| crystal | symmetry | functional | remark | formation energy [eV per atom] |
|---|---|---|---|---|
| orthorhombic ordered Hf0.5Ti1.5Ga | Pmc21 | MS-B86bl | doubtful: it includes the strain energy of another functional's geometry | -0.37 |
| tetragonal La-Ag-In compound La5AgIn4 | P4/mmm | HSE06 | doubtful: it includes the strain energy of another functional's geometry | -0.56 |
| tetragonal Ba4InO (barium indium oxide) | I41/a | vdW-DF | doubtful: it includes the strain energy of another functional's geometry | -1.06 |
| monoclinic Pd-Au-Ag compound Pd2Au5Ag2 | C2/m | HSE06 | doubtful: it includes the strain energy of another functional's geometry | -0.12 |
| orthorhombic Mg2CrFeAl2O8 | Imm2 | optPBE-vdW | not the ground state | -2.59 |
| monoclinic NaMg2AlSe3S | Cm | MACE-MPA-0 (machine-learned potential) | - | -1.17 |
| hexagonal ordered Sc2CS0.5Se0.5 | P-6m2 | OFR2 | doubtful: it includes the strain energy of another functional's geometry | -1.44 |
| Ca6Pt5Au | Immm | HSE06 | doubtful: it includes the strain energy of another functional's geometry | -0.87 |
| In3Ga3N3PAs2 | P1 | PBEsol | - | 0.03 |
| trigonal AlSiO3 | P-31m | HSE06 | - | -2.72 |
| orthorhombic Ti-Nb-Ru compound Ti5NbRu6 | Immm | HSE06 | doubtful: it includes the strain energy of another functional's geometry | -0.91 |
| Zn2SSe | Pmc21 | WC | - | -0.74 |
| tetragonal Mg-Y-Sc compound MgYSc4 | P4/mmm | PET-OMat-S (machine-learned potential) | - | 0.02 |
| orthorhombic Cu2SiSe3 | Cmc21 | LDA | doubtful: it includes the strain energy of another functional's geometry | -0.16 |
| tetragonal Y-Sc-Cu compound Y2ScCu3 | P4/mmm | r2SCAN+D3(BJ)-ATM | - | -0.24 |
| rhombohedral La2PtSe (lanthanum platinum selenide) | R-3m | PBEsol | - | -1.48 |